First-principles data

Calculations on a neutral Sb-on-Ga antisite in In3GaSbP3 (space group R3m) (32-atom cell, from the pure elements) with PBE+D3 (remark: doubtful: it includes the strain energy of another functional's geometry) yield a defect formation enthalpy ΔH$_{f}$ of 1.61 eV.
Calculations on a sheet of gallium(II) telluride with DFT-PBE yield a calculated max. energy gap near E$_{F}$ of 1.438 eV and a calculated energy separation between the highest filled and lowest empty states of 1.438 eV.
As measured, GaSb (F-43m) has an ionisation energy of 4.76 eV. With PBE+D3(BJ), we obtain for a (10$\bar{1}$0)-oriented surface of wurtzite gallium antimonide (7.5 Å thick film) an ionisation energy of 4.42 eV.
Calculations on a sheet of Fe2PCl (space group P4mm) (4 layers) with DFT (LDA) (remark: doubtful) yield a work function φ of 3.86 eV.
With rev-vdW-DF2, we obtain for a neutral Te vacancy (site 6 of 7) in GeBiSb3Te7 (space group P3m1) (36-atom cell) a mean outward NN displacement Δr around the defect of -0.160 Å and a maximum atomic displacement in the host lattice of 0.388 Å.
Calculations on a (100) film of MoSi$_{4}$W (approximately 8 Å in thickness, {001}-oriented in the parent tetragonal frame, arsenic in place of the outermost silicon) with LDA (VWN) yield an average DOS within approximately ±0.2 eV of the Fermi level of 0.718 states/eV per atom.
In experiments on C (R-3m), a = 2.46, c = 10.1 Å (graphite, rhombohedral (β), hexagonal axes). With rev-vdW-DF2, we obtain for rhombohedral graphite (carbon) a length of lattice vector a of 2.466 Å and a unit cell dimension c of 9.981 Å.
With DFT (LDA), we obtain for a Mn-for-Ni substitution (Mn$_{Ni}$) (site 5 of 5) in Ni$_{5}$Pt$_{3}$Si$_{8}$ (space group Pm) (1 out of 10) (remark: doubtful: it includes the strain energy of another functional's geometry) a ΔE$_{sub}$ of 0.15 eV.
With PBE+D3(BJ), we obtain for a sheet of P-gold monobromide (4 ML) an ionisation energy of 5.30 eV.
Calculations on a neutral O monovacancy (V$_{O}$) (next to 2 Ti) in tetragonal barium titanium oxide (30-site supercell, all Δμ = 0 relative to the elemental phases) with rSCAN (remark: doubtful: it includes the strain energy of another functional's geometry) yield a defect formation enthalpy ΔH$_{f}$ of 6.00 eV.
Calculations on Ag$_{5}$BrCl$_{3}$I (space group Imm2) with DFT-PBEsol yield an enthalpy of formation of -0.38 eV atom⁻¹.
Calculations on AgAl$_{3}$Na$_{2}$O$_{6}$ (space group C2/m) with DFT-PBEsol yield a bulk modulus K of 147 GPa.